DFT results

When ordered V-for-Mo substitution (1 per 16 Mo sites) in molybdenum in Im-3m (neutral Mo15V supercell, space group Pm-3m) is calculated with RPBE, the mean lattice constant a (of the host's cell) is 3.166 Å.

When interstitial H near the interface of Al2O3 on Ge(001) (2.2 Å into the amorphous Al2O3 from interface 2, the lower (001) face of Ge against Al2O3, bonded to 1 O at charge +1, bonded to 1 O at charge -1) is calculated with DFT-r2SCAN (remark: one site in one model; the H stays a proton, with its electrons on the stack's own atoms; the same calculation in HSE06 missed its lab check), the effective correlation energy U (charge 0) is -0.83 eV.